monoclinic AlGaSe2 (space group Cm), on the lattice of AlGaTe2 by HSE06+D3 → average nearest-neighbour interatomic distance 2.495 Å, ⟨d⟩ from the Se site to its 3 NNs 2.557 Å
hexagonal As4Ca3P2Sr3 (space group P-62m) by PET-OMAD-S+D3(BJ) (machine-learned potential) → volume 25.8 Å3/atom
InAlS2 (space group Cm) by sX-LDA → theoretical electronic band gap 0.93 eV
triclinic C12H12N2Te2 (space group P-1), +1.5% uniaxial strain along [001] by rVV10 → harmonic mean of the directional hole effective masses 1.117 m0, strain energy 0.074 meV/atom, uniaxial normal stress (compression negative) 0.106 GPa